HSE06+D3(BJ) predicts that C₈H₂₀AsLiO₄ in C2/c (at 12 GPa) has a highest spin moment of any atom of 0.771 μ_B.
GGA-PBEsol gives In7AlAs8 in Amm2 an enthalpy of formation of -0.22 eV atom⁻¹.
PBEsol+DMFT predicts that V₂W₂STe₇ in P3m1 has a largest lasting magnetic moment of any d shell in the paramagnetic regime of 0.746 μ_B, a largest instantaneous d-shell magnetic moment of 1.997 μ_B and a ratio of the quasiparticle effective mass to the band mass of 1.630.
GGA-PBEsol predicts that Al₂TeS in P4/mmm (remark: without LO-TO splitting) has a highest optical phonon frequency at Γ of 296 cm⁻¹.
HISS gives zirconium cobalt antimonide (Zr₂CoSb) in P2₁/m a V/N of 19.5 Å^3/atom.
GGA-PBEsol predicts that strontium chromium oxide (SrCr₂O₅) in P2₁/m (on the lattice of SrV2O5) has a mean nearest-neighbour distance of 1.851 Å and a mean radius of the first coordination shell around the chromium site of 1.669 Å.
WC predicts that AgHSe in Cc has an enthalpy of formation of 0.01 eV atom⁻¹.
GGA-PBEsol predicts that lutetium zirconium nitride (LuZrN₂) in P4/mmm has a c13 of 93.63 GPa, a c33 of 502.7 GPa, a c44 of 153.6 GPa, an isotropic Poisson ratio (VRH) of 0.203, a v_L (polycrystal) of 6.782 km/s and a transverse wave speed c_T in a polycrystalline solid of 4.141 km/s.
r²SCAN predicts that scandium manganese germanide (ScMnGe) in Pnma (remark: not the ground state) has an enthalpy of formation of -0.68 eV atom⁻¹.
r²SCAN predicts that Ag₃ScAs₂O₈ in C2/m (+1.6% biaxial strain in the (100) plane) has an E_strained − E_unstrained of 2.267 meV/atom and an average in-plane stress (tensile positive) of 1.928 GPa.
HSE predicts that Li2Ti7Nb6O30 in P3 (-4.5% uniaxial strain along [1-100], other dimensions held) (remark: doubtful) has an electron effective mass m* of 2.86 m_0.
PET-OMat-S (machine-learned potential) gives the Al-Nb-Mo compound Al₃NbMo₄ in P4/mmm a Hill shear modulus of 67.62 GPa, a VRH-averaged elastic modulus E of 178.2 GPa, a c11 of 311.1 GPa, a c12 of 47.78 GPa, a c13 of 112.1 GPa and a c33 of 304.5 GPa.